Simulation summary

zinc monoxide (ZnO), Cu atom occupying a Zn lattice site adjacent to a Li atom occupying a Zn lattice site, charge 0, spin 1, about Cs symmetry, nucleus: Zn with 4 O at 1.95 to 2.04 Å, 3.23 Å from the atom with the most spin, mean of 2 alike
functional: HSE
⁶⁷Zn electric quadrupole coupling e²qQ/h: 12.1 MHz
η_Q: 0.31
net unpaired spin inside the atomic Voronoi polyhedron: 0.004 electrons
spin-up minus spin-down s occupation in the atom's PAW sphere: -0.002 electrons
d contribution to the site's PAW-sphere spin magnetisation: 0.007 electrons

rutile SnO2 [P42/mnm], Zn on Sn's site next to interstitial H, charge 0, spin 1/2, about C1 symmetry, nucleus: Zn with 4 O at 1.95 to 2.18 Å, part of the defect, 2.35 Å from the atom with the most spin
functional: DD-PBE0 on HSE06 geometries
⁶⁷Zn electric quadrupole coupling e²qQ/h: 24.0 MHz
net unpaired spin inside the atomic Voronoi polyhedron: -0.003 electrons

α-Al2O3 [R-3c], Zn on Al's site next to interstitial H, charge +2, spin 1, about C1 symmetry, nucleus: Zn with 3 O at 1.86 to 1.89 Å, part of the defect, 3.12 Å from the atom with the most spin
functional: DD-PBE0 on HSE06 geometries
⁶⁷Zn electric quadrupole coupling e²qQ/h: 46.4 MHz
net unpaired spin inside the atomic Voronoi polyhedron: -0.001 electrons

β-gallia [C2/m], F atom occupying an O lattice site adjacent to a Zn atom occupying a Ga lattice site, charge +1, spin 1/2, on the Ga site with 4 O at a mean 1.84 Å and the O site with 3 Ga at a mean 1.91 Å, about C1 symmetry, nucleus: Zn with 3 O at 1.86 to 1.96 Å and 1 F at 2.02 Å, part of the defect, 1.96 Å from the atom with the most spin
functional: HSE
remark: the sign means little, as η is near 1
⁶⁷Zn electric quadrupole coupling e²qQ/h: 31.7 MHz
η_Q: 0.94